Simulation summary

We ran r2SCAN meta-GGA on dilute O substituting for C in rhombohedral ZrAl8C7 (space group R-3m) (remark: with a chemical potential of 0.0 eV for the replaced atom) and found that its solution enthalpy referenced to the pure solute element is -5.40 eV. We ran r2SCAN meta-GGA on dilute-limit Mn incorporation in hexagonal TbAgPb (space group P63mc) (remark: it replaces Ag; with a chemical potential of -0.21 eV for the replaced atom) and found that its solution enthalpy referenced to the pure solute element is 0.35 eV. When dilute-limit As incorporation in monoclinic ordered TiGe0.75Si0.25 (space group P21/m) is calculated with r2SCAN meta-GGA (remark: it replaces Ge; with a chemical potential of 0.0 eV for the replaced atom), the solution enthalpy referenced to the pure solute element is -0.15 eV. We ran r2SCAN meta-GGA on dilute O substituting for N in tetragonal LaNiBN (space group P4/nmm) (remark: with a chemical potential of -2.54 eV for the replaced atom) and found that its solution enthalpy referenced to the pure solute element is -4.77 eV.